β-Si3N4(0001) with 6.0 NH2 and 6.0 NH per nm², reaction N-SiH2(NHtBu)* + NH2 → N-SiH2(NH2)* + NHtBu (ligand's substitution by a radical; following N-H* + SiH2(NHtBu)2 → N-SiH2(NHtBu)* + tBuNH2; the grafted Si is bonded to one NH of the surface), 1.50 nm² cell; rev-vdW-DF2//r2SCAN+rVV10 (remark: not checked against measurements; a barrierless path may exist); Ea, largest rise from a local minimum to a saddle point: 0.05 eV; TS energy vs. separated reactants: -0.31 eV; Eb,rev referenced to the adsorbed products: 0.32 eV; max(Ej − Ei) over all states i and later states j of the reaction path, including the desorbed state: 0.33 eV
Si(100)-(2×1), with one I on each dimer atom, etch step (*Si)2(*SiI)SiI + HF(g) → (*Si)2SiIF + *SiHI (HF breaking the Si-Si dimer bond), 1.18 nm² cell; r2SCAN+rVV10 (remark: this method missed its lab check on barriers; a higher saddle may lie on the way; a lower path may exist; includes the strain of a crowded layer); reaction barrier measured from the adsorbed initial state: 2.37 eV; ETS (relative to separated reactants): 2.14 eV; reverse barrier height: 1.93 eV
bare amorphous InGaZnO4, reaction TiCl4 → TiCl3* + Cl* (dissociative adsorption), 1.16 nm² cell; HSE06-D3(BJ)//r2SCAN+rVV10 (remark: r2SCAN+rVV10 missed its lab check on barriers; a lower path may exist; one patch of a glass that a learned potential made); ΔE‡ relative to the adsorbed reactants: 0.39 eV; energy of the transition state with respect to the infinitely separated reactants: -2.89 eV; activation barrier for the reverse reaction: 0.37 eV
H-passivated Ge(100)-(2×1), each dimer atom bonded to one H, reaction Ge-H* + SiH2(NEt2)2 → Ge-NEt2* + SiH3(NEt2) (ligand's swap with surface hydrogen), 1.28 nm² cell; rev-vdW-DF2//r2SCAN+rVV10 (remark: not checked against measurements; a lower path may exist); activation energy with respect to the adsorbed reactant: 1.38 eV; TS energy vs. separated reactants: 0.80 eV; Eb,rev referenced to the adsorbed products: 0.76 eV; max(Ej − Ei) over all states i and later states j of the reaction path, including the desorbed state: 1.38 eV
otherwise unpassivated InN(11-20) surface, reaction H* + H* → H2(g) (recombinative desorption) at two bonded surface atoms (In-H and N-H), 1.40 nm² cell; HSE06-D3(BJ)//r2SCAN+rVV10 (remark: r2SCAN+rVV10 missed its lab check on barriers); activation energy: 2.18 eV; Eb,rev referenced to the adsorbed products: 0.81 eV
clean GaSb(110) surface, reaction Zn(C2H5)2(g) → ZnC2H5* + C2H5* (dissociative adsorption; ZnC2H5 goes to the Sb atom and C2H5 to the Ga atom) at two bonded surface atoms (bare Ga and bare Sb), 1.58 nm² cell; rev-vdW-DF2//r2SCAN+rVV10 (remark: r2SCAN+rVV10 missed its lab check on barriers); activation energy with respect to the adsorbed reactant: 0.22 eV; TS energy vs. separated reactants: -0.42 eV; activation energy of the reverse reaction: 0.68 eV; max(Ej − Ei) over all states i and later states j of the reaction path: 0.22 eV
OH-terminated α-cristobalite SiO2(101), 4.9 single SiOH/nm², reaction O-SiMe3* + Ti(OiPr)4 → O-Ti(OiPr)3* + SiMe3(OiPr) (inhibitor's displacement; following O-H* + SiMe3(NMe2) → O-SiMe3* + HNMe2; the grafted Si is bonded to one O of the surface), 1.63 nm² cell; ωB97M-V//r2SCAN+rVV10 (remark: not checked against measurements; a higher saddle may lie on the way; a lower path may exist); activation energy with respect to the adsorbed reactant: 2.03 eV; TS energy vs. separated reactants: 0.55 eV; Eb,rev referenced to the adsorbed products: 1.50 eV; max(Ej − Ei) over all states i and later states j of the reaction path, including the desorbed state: 2.03 eV
clean (10-10)-oriented GaN with a lone aluminum atom in the closest of the like top-layer sites not bonded to the reaction site, reaction Ga(CH3)3(g) → Ga(CH3)2* + CH3* (dissociative adsorption; Ga(CH3)2 goes to the N atom and CH3 to the Ga atom) at two bonded surface atoms (bare Ga and bare N), 1.32 nm² cell; r2SCAN+rVV10 (remark: this method missed its lab check on barriers; no saddle was found; the barrier from the intact adsorbed state is unknown); Ea (relative to the path's starting point): 0.00 eV
hydroxylated anatase TiO2(001), with 4.7 terminal OH per nm², reaction O-TiI3* + H2O → O-TiI2(OH)* + HI (co-reactant's ligand exchange; following O-H* + TiI4 → O-TiI3* + HI; the grafted Ti is bonded to one O and one OH of the surface), 1.28 nm² cell; rev-vdW-DF2//r2SCAN+rVV10 (remark: r2SCAN+rVV10 missed its lab check on barriers; a higher saddle may lie on the way; the barrier may be largely the molecule's release from another site; the saddle covers only part of the step); activation energy with respect to the adsorbed reactant: 0.87 eV; TS energy vs. separated reactants: 0.04 eV; backward barrier from an intermediate: 0.53 eV; max(Ej − Ei) over all states i and later states j of the reaction path, including the desorbed state: 0.87 eV
otherwise clean InSb(110), reaction Cl* + H* → HCl(g) (recombinative desorption) at two top atoms that face each other across a trough (In-Cl and Sb-H), 1.80 nm² cell; ωB97M-V//r2SCAN+rVV10 (remark: r2SCAN+rVV10 missed its lab check on barriers); activation energy: 0.71 eV; Eb,rev referenced to the adsorbed products: 0.32 eV; max(Ej − Ei) over all states i and later states j of the reaction path, including the desorbed state: 0.80 eV
Si(001)-2×1 with H termination, reaction GeH3SiH3(g) + H* → SiH3* + GeH4(g) (exchange with a surface group; the molecule's Si atom gives one of its own H atoms to the leaving group, and takes the surface's) at a surface Ge atom next to Si, 2.36 nm² cell; HSE06-D3(BJ)//r2SCAN+rVV10 with a ωB97M-V cluster correction (remark: not checked against measurements); ΔE‡ relative to the adsorbed reactants: 2.14 eV; energy of the transition state with respect to the infinitely separated reactants: 1.63 eV; reverse activation barrier Ea,r with respect to the adsorbed products: 2.18 eV; overall barrier Eb (biggest climb from any state to a downstream state, up to and including desorption): 2.14 eV
adsorbate-free (0001) surface of alpha-phase Al2O3, etch step COF2(g) → COF (on 1 Al and 1 O) + F (on 1 Al), with the surface's Al-Al, Al-O and Al-O parted (COF2 breaking its C-F bond), 1.37 nm² cell; HSE06-D3(BJ)//r2SCAN+rVV10 (remark: not checked against measurements; a higher saddle may lie on the way; a lower path may exist); reaction barrier measured from the adsorbed initial state: 0.62 eV; ETS (relative to separated reactants): -0.26 eV; reverse barrier height: 2.36 eV
hydroxylated monoclinic HfO2(-111) surface with terminal and bridging OH densities of 2.3 and 2.3 nm⁻², respectively, reaction O-H* + VOCl3 → O-VOCl2* + HCl (first ligand exchange), 1.31 nm² cell; rev-vdW-DF2//r2SCAN+rVV10 (remark: r2SCAN+rVV10 missed its lab check on barriers; a lower path may exist; the products lie above the transition state; the saddle covers only part of the step; the saddle may be that of another motion); Ea (relative to the path's starting point): 0.08 eV; TS energy vs. separated reactants: -0.90 eV
amorphous Si2N2O terminated with 1.7 NH2, 3.4 OH and 3.4 NH groups per nm², etch step (*N)(*O)2Si(NH2) + HF(g) + NH3(g) → (*O)2SiF(NH2) + *NH + NH3(g) (HF breaking the Si-N back bond, with NH3 as the proton's relay), at the Si that starts bonded to O at 1.63, O at 1.64, N at 1.71 and N at 1.72 Å, whose 1.72 Å bond breaks, 1.18 nm² cell; rev-vdW-DF2//r2SCAN+rVV10 (remark: r2SCAN+rVV10 missed its lab check on barriers; a higher saddle may lie on the way; a proton is already shared or passed in the adsorbed state; its edge-sharing tetrahedra may be unusually reactive; one patch of a glass that a learned potential made; one site of one small amorphous model; other bonds change too; the surface is metastable, as it has a lower form); reaction barrier measured from the adsorbed initial state: 1.34 eV
LiF(100) slab, ligand transfer F* + Hacac → acac* + HF, which hands acac to a top Li atom (originally bonded to 5 F), 1.18 nm² cell; rev-vdW-DF2//r2SCAN+rVV10 (remark: r2SCAN+rVV10 missed its lab check on barriers; a higher saddle may lie on the way; a lower path may exist; the barrier may be largely the molecule's release from another site; the saddle may be that of another motion); reaction barrier with respect to the adsorbed reactant: 2.03 eV; ETS relative to the separated reactants: 1.52 eV
hydroxylated monoclinic ZrO2(001), with 7.5 bridging OH per nm², reaction O-H* + SiH3(NiPr2) → O-SiH3* + HNiPr2 (first ligand exchange), 1.07 nm² cell; HSE06-D3(BJ)//r2SCAN+rVV10 (remark: r2SCAN+rVV10 missed its lab check on barriers; other bonds change too; the saddle may be that of another motion); Ea, measured from an intermediate: 0.25 eV; energy of the transition state with respect to the infinitely separated reactants: -0.80 eV; reverse activation barrier Ea,r with respect to the adsorbed products: 0.94 eV; overall barrier Eb (biggest climb from any state to a downstream state, up to and including desorption): 0.87 eV
amorphous GeSe, reaction Ge-Se + HCl → Ge-Cl + H-Se of one molecule with one Ge-Se bond, at the bond with the lowest transition state found; rev-vdW-DF2 on r2SCAN+rVV10 geometries (remark: barely checked against measurements; a learned potential made the glass; probably about 0.2 eV too low, to judge by coupled cluster on molecules; the molecule may have easier ways to react; the attacked bond doesn't fully break); ΔE‡ relative to the molecule's lowest minimum beside the bond: 0.69 eV
otherwise clean adatom-reconstructed Ge(111)-2×2 surface, reaction Cl* + H* → HCl(g) (recombinative desorption) at an adatom and the nearest rest atom (Ge-Cl and Sn-H), 1.66 nm² cell; RPBE//r2SCAN+rVV10 (remark: r2SCAN+rVV10 missed its lab check on barriers); activation energy: 0.97 eV; Eb,rev referenced to the adsorbed products: 0.43 eV
otherwise unpassivated GaN(10-10) surface, reaction NH3(g) + Cl* → NH2* + HCl(g) (exchange with a surface group; the molecule's H atom bonds to the surface group's Cl atom, and the rest of the molecule stays on the surface) at a surface Ga atom, a neighbouring N bears H, 1.32 nm² cell; RPBE//r2SCAN+rVV10 (remark: not checked against measurements; a higher saddle may lie on the way; the barrier may be largely the molecule's release from another site); activation energy with respect to the adsorbed reactant: 2.57 eV; TS energy vs. separated reactants: 1.35 eV; Eb,rev referenced to the adsorbed products: 0.08 eV; max(Ej − Ei) over all states i and later states j of the reaction path, including the desorbed state: 2.65 eV
adsorbate-free Ag(111), etch step CF4(g) → CF3 (on 1 Ag) + F (on 3 Ag) (CF4 breaking its C-F bond), 1.15 nm² cell; rev-vdW-DF2//r2SCAN+rVV10 (remark: not checked against measurements); reaction barrier with respect to the adsorbed reactant: 1.95 eV; ETS relative to the separated reactants: 1.83 eV; activation energy of the reverse reaction: 1.10 eV; largest cumulative energy rise between any state and a later one on the reaction pathway: 1.95 eV
organosilicate glass (SiCOH) with CH2 as a quarter of its bridges (modelled as Si32C16O48H32), reaction Si-O + H2S → Si-SH + H-O of one molecule with one Si-O bond, at the bond with the lowest transition state found; r2SCAN on r2SCAN+rVV10 geometries (remark: barely checked against measurements; the glass is a bond-switching model; probably about 0.2 eV too low, to judge by coupled cluster on molecules); ΔE‡ relative to the molecule's lowest minimum beside the bond: 1.60 eV
amorphous Hf2Si2O5N2 network, reaction Si-O + H2 → Si-H + H-O of one molecule with one Si-O bond, at the bond with the lowest transition state found; r2SCAN on r2SCAN+rVV10 geometries (remark: barely checked against measurements; a learned potential made the glass; probably about 0.2 eV too low, to judge by coupled cluster on molecules; the search is unsure in glasses with a metal; the attacked bond doesn't fully break; a higher saddle may lie on the way; includes the molecule's move from another atom, where it may react more easily); ΔE‡ relative to the molecule's lowest minimum beside the bond: 0.83 eV